First-principles data

Formula; Space group; Method; V_d; Spread in the absorption edge across light polarizations [eV]; ε_∞ (IPA); Theoretical maximum solar cell efficiency for a film 30 nm thick [%]; Linear absorption coefficient at a wavelength of 589 nm [per μm]
ZrVO₄; P2/c; r²SCAN with independent particles and HSE06's gap; 22.3; 0.09; 5.11; 0.8; 0.00